Computed values

crystal	case	method	remark	result
the aqueous cleavage of the Si-Si bond of Si(SiH3)(SnH3)(OH)-SiH3 (a cluster model of SiGeSn) by HF2⁻	3 further explicit waters, etchant at 1 mol/L, associative path	ωB97M-V/SMD//B3LYP-D4	this method missed its lab check; the change with temperature is unreliable; B3LYP-D4 and ωB97M-V disagree, so the saddle may be misplaced	activation free energy at 80 °C (largest rise from the reactants or any earlier minimum) 93.8 kJ mol⁻¹; common logarithm of the transition-state theory (TST) rate per bond per second in 1 molar etchant at 80 °C -1.0
an O vacancy in amorphous In-Ga oxide (In:Ga = 1:2)	180-atom sample no. 7	HSE06 (relaxed in HSE06) + transition-state theory with r2SCAN prefactors	a learned potential made the glass; not checked against measurements	base-10 logarithm of the defect diffusivity in cm²/s at 100 °C in the +2 charge state -27.6; base-10 logarithm of the defect diffusivity in cm²/s at 200 °C in the +2 charge state -21.9; base-10 logarithm of the defect diffusivity in cm²/s at 300 °C in the +2 charge state -18.2; base-10 logarithm of the defect diffusivity in cm²/s at 400 °C in the +2 charge state -15.6
pristine Cu(111)	reaction AlMe3 → AlMe2* + Me* (AlMe3 = trimethylaluminium) at a full inhibitor layer of butanethiol (bound by BuSH → C4H9S* + ½ H2; 6.1 per nm²), less one molecule per cell,, 1.48 nm² cell	rev-vdW-DF2//r2SCAN+rVV10	not checked against measurements	energy change of reaction from isolated reactants to adsorbed products 0.09 eV
an extra Al atom in amorphous Al3O3N	mean over cells' lowest sites	HSE06 on r2SCAN geometries	not checked against measurements; a learned potential made the glass; a charge between them is left out, as it didn't stay on the guest	charge-state transition level (3+/+) referenced to the VBM 3.07 eV